Within LAK on r²SCAN geometries, a Ga atom (bonded to 4 O; 3.93 Å from the defect) at an O vacancy (charge 0; the missing O was bonded to 2 In and 1 Ga; nearest metals In at 1.9 Å, In at 1.9 Å, Ga at 3.0 Å, In at 3.1 Å and Ga at 3.5 Å) in non-crystalline InGaZnO$_4$ (remark: such values missed their lab check; a learned potential made the glass) is found to have a C_Q (e²qQ/h) of ⁷¹Ga of -9.6 MHz.